cubic pyrochlore Cd2Re2O7 by revTPSS → spin magnetic moment μ_S on the rhenium atom 0.00 μ_B